Calculated properties

1. Nb at the fcc Rh Σ5 (210)[001] symmetric tilt GB, Rh substitutional site, 2.8 Å off the boundary plane, 1 solute/0.81 nm²: DFT-r2SCAN (remark: this method missed its lab check) segregation energy from a substitutional site in bulk Rh (negative if bound) -0.11 eV